Simulation summary

We ran PET-OMAD-S (machine-learned potential) on Ge2 Si2 Sr1 Zr1 (space group Imm2) and found that its V/N is 20.6 Å^3/atom. When VSnS4 (space group P-3m1) is calculated with PBE+rVV10L, the total magnetic moment per atom is 0.17 Bohr magnetons per atom. We ran PET-MAD-S 1.6 (machine-learned potential) on Bi1 O4 Re1 (space group Cmcm) (-1% uniaxial deformation along [001]) and found that its elastic strain energy is 0.737 meV/atom and its uniaxial stress σ (positive in tension) is -1.810 GPa. We ran PBEsol on ordered Ta0.5Nb0.5Co3 (space group P-6m2) (+1.2% uniaxial deformation along [1-100]) and found that its V/N is 11.6 Å^3/atom. We ran LDA on Cu1 S2 Ti1 (space group P-3m1) (remark: doubtful: it includes the strain energy of another functional's geometry) and found that its E_form is -1.13 eV atom⁻¹. When O3 Pb1 Ti1 (space group P4mm) ((001) in-plane biaxial strain of +1.2%) is calculated with GW (G0W0 from PBE), the computed electronic band gap is 3.04 eV. When Co3 Ga2 Mn3 N2 (space group Pmmm) (-3% biaxial strain in (100), no Poisson relaxation) is calculated with PET-OMat-S (machine-learned potential), the elastic strain energy is 28.15 meV/atom and the mean in-plane stress σ∥ (positive = tensile) is -15.71 GPa. When KNbH3 (space group Pm-3m) (+2% biaxial strain in the (111) plane) is calculated with PBE, the elastic strain energy is 3.849 meV/atom and the mean in-plane stress σ∥ (positive = tensile) is 2.565 GPa.